tetragonal La2Cu4P3 [I-4m2, no. 119]
functional: vdW-DF3-opt2
density of states within about 0.2 eV of the Fermi level: 0.526 states/eV per atom

tetragonal Bi5SiS4 [I4/m, no. 87]
functional: PET-OMAD-S (machine-learned potential)
remark: without LO-TO splitting
highest zone-center phonon frequency: 234 cm⁻¹